Simulation summary

Q: What does DFT (r2SCAN) give for La on CdS(000-1)?
A: The γ_int is -4.25 J/m2.

Task: estimate the DFT (r2SCAN) result for a Zr5Si3 contact on Si(111), with Sc segregation.
Answer: γ_int 0.53 J/m2

Task: estimate the DFT (r2SCAN) result for PdBi2 on 4H-SiC(000-1).
Answer: γ_int 1.06 J/m2

Q: What does DFT (r2SCAN) give for a TiAl contact on InP(100)?
A: The γ_int is 0.09 J/m2.

Q: What does DFT (r2SCAN) give for a Zr2Pd contact on β-Ga2O3(100)?
A: The γ_int is -3.13 J/m2.

Task: estimate the DFT (r2SCAN) result for an YGa2 contact on diamond(100).
Answer: γ_int 4.25 J/m2

Q: What does DFT (r2SCAN) give for a ScSe contact on Ge(100)?
A: The γ_int is 0.46 J/m2.

Task: estimate the DFT (r2SCAN) result for a Gd contact on BeTe(110).
Answer: γ_int -1.37 J/m2

Task: estimate the DFT (r2SCAN) result for a Ru contact on CdTe(001).
Answer: γ_int 1.83 J/m2

Q: What does DFT (r2SCAN) give for a Pt2Ga3 contact on Ge(111)?
A: The γ_int is 0.38 J/m2.

Q: What does DFT (r2SCAN) give for a Mo2N contact on SiGe(100)?
A: The γ_int is 1.10 J/m2.

Q: What does DFT (r2SCAN) give for a Ca contact on CdS(000-1)?
A: The γ_int is -4.98 J/m2.

Task: estimate the DFT (r2SCAN) result for an IrSi contact on ZnO(10-10).
Answer: γ_int 0.97 J/m2

Q: What does DFT (r2SCAN) give for a NiSi contact on Si(110), with C segregation?
A: The γ_int is 1.39 J/m2.

Q: What does DFT (r2SCAN) give for TiC on InGaP2(001)?
A: The γ_int is 0.50 J/m2.

Task: estimate the DFT (r2SCAN) result for Zr2Ag on diamond(111).
Answer: γ_int 1.92 J/m2

Task: estimate the DFT (r2SCAN) result for a MoB contact on InAlP2(001).
Answer: γ_int 1.66 J/m2

Task: estimate the DFT (r2SCAN) result for La2Sn5 on GaAs(001).
Answer: γ_int 0.30 J/m2

Task: estimate the DFT (r2SCAN) result for a LaRh3 contact on SiGe(110).
Answer: γ_int -1.13 J/m2

Task: estimate the DFT (r2SCAN) result for HfNi2Si2 on c-BN(001).
Answer: γ_int 3.48 J/m2

Task: estimate the DFT (r2SCAN) result for a Ti3Pt contact on AlGaSb2(001).
Answer: γ_int 0.56 J/m2

Q: What does DFT (r2SCAN) give for a LaSi2 contact on ZnS(001)?
A: The γ_int is -0.74 J/m2.

Task: estimate the DFT (r2SCAN) result for a VH2 contact on GaN(000-1).
Answer: γ_int 1.33 J/m2

Task: estimate the DFT (r2SCAN) result for ZrSi on Ga2AsSb(110).
Answer: γ_int 0.88 J/m2

Task: estimate the DFT (r2SCAN) result for a Cr3Ge contact on GaP(100).
Answer: γ_int 1.09 J/m2

Task: estimate the DFT (r2SCAN) result for a Ta3B4 contact on Si(110).
Answer: γ_int 1.43 J/m2

Task: estimate the DFT (r2SCAN) result for a V3B2 contact on β-Ga2O3(100).
Answer: γ_int 0.18 J/m2

Task: estimate the DFT (r2SCAN) result for NiSi on Si(001), with segregated N.
Answer: γ_int 1.13 J/m2

Q: What does DFT (r2SCAN) give for a Ta contact on SiGe(110)?
A: The γ_int is 0.85 J/m2.

Q: What does DFT (r2SCAN) give for a V3Si contact on CdSe(0001)?
A: The γ_int is 0.70 J/m2.

Task: estimate the DFT (r2SCAN) result for a ScP contact on GaN(10-10).
Answer: γ_int 1.39 J/m2

Task: estimate the DFT (r2SCAN) result for Y on ZnS(001).
Answer: γ_int -2.96 J/m2